Ge2Bi2S5 in P-3m1, trigonal (+2.4% biaxial strain in the (0001) plane, other dimensions held) was studied in r2SCANh, where its onset of strong absorption (10 per μm) equals 1.873 eV, its reflectance at 589 nm equals 46.88 %, its refractive index at 589 nm equals 5.227, its extinction coefficient at 589 nm equals 0.763, its refractive index at 193 nm equals 0.782 and its extinction coefficient at 193 nm equals 1.967.

Experiment gives unstrained TaS2 (phase not stated) a density of 6.9 g/cm³. Within r2SCAN+D3(BJ), TaS2 in R-3m (-1% uniaxial strain along [11-20]) is found to have a lattice constant c of 18.14 Å, a density of 6.920 g/cm³, a mean distance to the nearest neighbour of 2.461 Å, a shortest distance from S to its first shell of neighbours of 2.461 Å, a longest distance from S to its first shell of neighbours of 2.466 Å and a mean transverse strain of 0.198 %.

Fe5PtPdNi in Amm2, orthorhombic (+0.5% biaxial strain in the (001) plane) was studied in DFT (PBEsol), where its magnetic moment equals 1.83 μB per atom.

Within DFT-LDA, SbGaO2S in P4mm is found to have a lowest optical phonon at the zone centre (negative if imaginary) of 100.6 cm⁻¹.